First-principles data

[HSE] monoclinic InSbTe2 (P21/m): calculated electronic band gap = 0.00 eV